Simulation summary

Formula; Symmetry; Case; observed; Method; Remark; Bulk modulus K [GPa]
TiN; Fm-3m; on the lattice of ZrN; unstrained TiN (rock-salt, Fm-3m): bulk modulus 318 GPa; LDA; -; 90
trigonal Al₄Hf₈CN₃; P3̄m1; -; -; SevenNet-l3i5 (machine-learned potential); -; 144
rhombohedral PbInCo₃S₂; R3̄m; -; -; PET-OMat-S (machine-learned potential); -; 80
tetragonal VCaS₃; P4mm; -; -; SevenNet-0 (machine-learned potential); doubtful: it relaxed to a cell whose proportions differ from the given one's by over 8%; 42
Ga4P3As; I-42m; -; -; GFN1-xTB (tight binding); -; 66
α-Ti; P63/mmc; -; bulk modulus 106 GPa (hcp); PBEsol; -; 119
tetragonal Ni₆FeMn; P4/mmm; -; -; PET-OMat-S (machine-learned potential); -; 170
orthorhombic WZr; Cmmm; -; -; r²SCAN; -; 174
trigonal Ga₂BaSi₂O₈; P3̄; -; -; SevenNet-l3i5 (machine-learned potential); -; 79
cubic OsS₂; Pa3̄; at the lattice parameters of FeS₂; -; r²SCAN; -; 371
orthorhombic ordered Nb₀.₅Ta₀.₅Si; Amm2; -; -; PET-OMAD-S (machine-learned potential); -; 173
YScAl2N4; C2/m; -; -; PET-OMAD-S (machine-learned potential); -; 192
trigonal HgCd₂SeTe₂; P3m1; -; -; revPBE+D3(BJ); -; 46
cubic VYO₃; Pm3̄m; -; -; PET-OMat-S (machine-learned potential); not the ground state; 171
tetragonal ordered ZnS₀.₆Te₀.₄; I4̄m2; -; -; PET-OMat-S (machine-learned potential); -; 56
hexagonal TiSiC₂; P6₃mc; -; -; SevenNet-l3i5+D3(BJ) (machine-learned potential); -; 166
orthorhombic ordered Ga₀.₅Al₀.₅P₀.₅Sb₀.₅; Pmm2; -; -; PET-OMAD-S (machine-learned potential); -; 63
cubic C; Fd3̄m; -; bulk modulus 442 GPa (diamond, isothermal); rev-vdW-DF2; -; 435
monoclinic TaTi₂HfSi₈; Pm; -; -; PET-OMAD-S (machine-learned potential); -; 140
trigonal ZnCd₂SeTe₂; P3m1; -; -; Stillinger-Weber (force field); -; 50
NbOS; Cmmm; -; -; SevenNet-0 (machine-learned potential); -; 166
rhombohedral ordered In₀.₄Al₀.₆P₀.₄As₀.₆; R3m; -; -; GFN1-xTB (tight binding); -; 64
cubic ordered Ga₀.₅Al₀.₅Ni; Fm3̄m; -; -; PET-OMat-S (machine-learned potential); -; 156
trigonal ordered In₀.₅Al₀.₅P₀.₅Sb₀.₅; P3m1; -; -; PET-MAD-S 1.6 (machine-learned potential); -; 57